* the Si adatom on Si-terminated I4/mmm Pt2Si(110), ideal cut, lowest-energy termination: r²SCAN + transition-state theory with r²SCAN vibrations (remark: this method missed its lab check on pure metals' adatoms) log10 of the single-defect diffusivity transverse to [-110] in cm² s⁻¹ at 300 °C -5.3, lg(δD) for surface mass transport, δD in cm³/s, T = 100 °C, across [-110], stoichiometric crystal -36.5, lg(δD) for surface mass transport, δD in cm³/s, T = 300 °C, across [-110], stoichiometric crystal -27.4, lg(δD) for surface mass transport, δD in cm³/s, T = 400 °C, across [-110], stoichiometric crystal -24.8
* Al adatom on Al-terminated L12 Al3Zr(110), ideal cut, lowest-energy termination: PBEsol + transition-state theory with r²SCAN vibrations (remark: the same calculation in r2SCAN missed its lab check on pure metals' adatoms) log10 of the single-defect diffusivity transverse to [001] in cm² s⁻¹ at 300 °C -5.0, lg(δD) for surface mass transport, δD in cm³/s, T = 100 °C, across [001], stoichiometric crystal -20.5, lg(δD) for surface mass transport, δD in cm³/s, T = 300 °C, across [001], stoichiometric crystal -16.6, lg(δD) for surface mass transport, δD in cm³/s, T = 400 °C, across [001], stoichiometric crystal -15.5
* adsorbed Pd atom on Si-terminated PdSi(011) (MnP type), ideal cut, lowest-energy termination: PBEsol + transition-state theory with r²SCAN vibrations (remark: the same calculation in r2SCAN missed its lab check on pure metals' adatoms; this ideal face wouldn't be stable in equilibrium) log10 of the single-defect diffusivity transverse to [100] in cm² s⁻¹ at 300 °C -8.6, lg(δD) for surface mass transport, δD in cm³/s, T = 100 °C, across [100], stoichiometric crystal -36.4, lg(δD) for surface mass transport, δD in cm³/s, T = 300 °C, across [100], stoichiometric crystal -26.9, lg(δD) for surface mass transport, δD in cm³/s, T = 400 °C, across [100], stoichiometric crystal -24.2
* the Al adatom on Al-terminated I4/mmm Al4Ca(112), ideal cut, lowest-energy termination: PBEsol + transition-state theory with r²SCAN vibrations (remark: the same calculation in r2SCAN missed its lab check on pure metals' adatoms) log10 of the defect diffusion coefficient along [-110] in cm²/s at 300 °C -6.8, log10 of the surface diffusion coefficient for mass transport times layer thickness, δD_s in cm³/s, at 100 °C along [-110] for the stoichiometric crystal -24.4, log10 of the surface diffusion coefficient for mass transport times layer thickness, δD_s in cm³/s, at 300 °C along [-110] for the stoichiometric crystal -19.4, log10 of the surface diffusion coefficient for mass transport times layer thickness, δD_s in cm³/s, at 400 °C along [-110] for the stoichiometric crystal -18.0
* TaSi2 [P6222], interstitial Si: PBEsol + transition-state theory with r²SCAN vibrations (remark: the same calculation in r2SCAN missed its lab check on diffusion in compounds) log10 of the defect diffusivity in the basal plane in cm²/s at 300 °C -5.6
* AuAl [P21/m], Au on Al's site paired with one Al vacancy, cell with β = 92°: PBEsol + transition-state theory with r²SCAN vibrations (remark: the same calculation in r2SCAN missed its lab check on diffusion in compounds; a lower path may exist) log10 of the defect diffusion coefficient along the b axis in cm²/s at 300 °C -8.7
* Al adatom on Ru2Al3(112) (Os2Al3 prototype, Al/Ru termination), ideal cut, lowest-energy termination: r²SCAN + transition-state theory with r²SCAN vibrations (remark: this method missed its lab check on pure metals' adatoms; uses lower magnetic states in which it wasn't relaxed; this ideal face wouldn't be stable in equilibrium) log10 of the defect diffusion coefficient along [-110] in cm²/s at 300 °C -9.9
* the Ni adatom on Al/Ni-terminated CsCl-type NiAl(211), ideal cut: RPBE + transition-state theory with r²SCAN vibrations (remark: the same calculation in r2SCAN missed its lab check on pure metals' adatoms; its lowest form is Ni on Al's site plus Al adatom) log10 of the single-defect diffusivity transverse to [01-1] in cm² s⁻¹ at 300 °C -7.6, lg(δD) for surface mass transport, δD in cm³/s, T = 100 °C, across [01-1], stoichiometric crystal -26.1, lg(δD) for surface mass transport, δD in cm³/s, T = 300 °C, across [01-1], stoichiometric crystal -20.4, lg(δD) for surface mass transport, δD in cm³/s, T = 400 °C, across [01-1], stoichiometric crystal -18.9